substitutional Sc on the Al site at the Al3Sc(111)/Ru(0001) coincidence interface, one antisite atom per 0.87 nm², matched at 3:13 surface cells, rotated by 16.1°, Ru strained by 2.7% and 2.7%
functional: r2SCAN
remark: this method missed its lab check; an idealized interface, with no sites tried inside the Ru; the conductor would break within itself first
Rice-Wang change in the work of separation per antisite atom (negative if embrittling) (antisite atom on the Ru fracture surface): -0.52 eV
change in the work of separation per area (antisite atom on the Ru fracture surface): -0.10 J/m²

reaction Sc(Me-amd)3* → Sc(CH3NC(CH3)NCH2)(Me-amd)2* + H* on Al/Sc-terminated Al3Sc(111) precovered with 10.3 Sc per nm², 2.03 nm² cell, Me-amd: N,N'-dimethylacetamidinate
functional: rev-vdW-DF2
remark: this method missed its lab check on clean surfaces' barriers; the surface itself rearranges; the barrier may be too high, as the path starts above the reactants' lowest state
activation barrier from the adsorbed reactant: 0.61 eV

bare Ni(111) surface, ordered monolayer of the carboxylic acid C12H25NO2 (R-COOH → RCOO* + ½ H2, R = 11-aminoundecyl), packing density 4.81 molecules/nm², 1 per supercell
functional: BEEF-vdW on rev-vdW-DF2 geometries
remark: not checked against measurements
reaction energy per molecule (from the uncoated surface and the gas, negative if favourable): -1.40 eV
work function of the uncoated surface: 5.28 eV

polar orthorhombic (Pca21) HfO2 with Al on 12.5% of the cation sites and W on 6.25% of the cation sites, stress-free, one quasi-random Hf26Al4W2O64 cell, uniform polarization reversal with oxygen crossing the cation planes, through Pbcm
functional: PBEsol
remark: the same calculation in r2SCAN+rVV10 missed its lab check; real films switch at far lower fields
intrinsic coercive field from the path's steepest slope (forward): 17.7 MV/cm
intrinsic coercive field from the path's steepest slope (backward): 16.2 MV/cm

aniline adsorbed on TiN(111), with a full layer of F in the places of the next N, undissociated, 1.08 molecules/nm²
functional: rev-vdW-DF2
remark: not checked against measurements; an idealized termination
adsorption energy (negative if bound): -0.45 eV

non-crystalline In-Zn oxide of metal composition In:Zn = 1:3, O atom (bonded to 2 In and 2 Zn; 3.16 Å from the defect) at an O vacancy (charge +2; the missing O was bonded to 3 In and 1 Zn; nearest metals In at 2.0 Å, Zn at 2.3 Å, In at 2.4 Å, In at 2.7 Å and In at 3.5 Å)
functional: LAK on r²SCAN geometries
remark: such values missed their lab check; a learned potential made the glass; includes a lasting rearrangement of the glass
quadrupole coupling C_Q of ¹⁷O: 2.41 MHz

Ge(100)-(2×1), with one H on each dimer atom, recoil ejection of GeH from the surface, kick 25° from the outward normal at a random open azimuth to the group GeH as a whole, which has 3 Ge-Ge bonds to the surface and whose Ge lies 1.45 Å below the highest atom, 1.28 nm² cell at 0 K
functional: RPBE on r²SCAN geometries
remark: the same calculation in r2SCAN missed its lab check on differences between elements' cohesive energies
frozen-atom removal energy (to take neutral GeH far away with every atom frozen): 4.89 eV

monoclinic HfO2, tungsten–calcium complex (W(Hf)–Ca(Hf)), charge -2, spin 1, about C1 symmetry, nucleus: Hf with 7 O at 2.05 to 2.23 Å, 3.41 Å from the atom with the most spin
functional: r²SCAN on HSE06 geometries
net spin on the atom (in its Voronoi cell): 0.004 electrons